[GGA-PBE] CaZrPd4P4 (space group No. 12), -1% biaxial strain parallel to (100): volume = 16.2 Å³/atom